DFT results

With r2SCAN, we obtain for TcGaSi (space group #107) a ΔE_f of -0.45 eV atom⁻¹.